First-principles data

YLaO<sub>4</sub> (P1, #1) by HSE06 → average bond length from Y to its 4 closest atoms 2.237 angstrom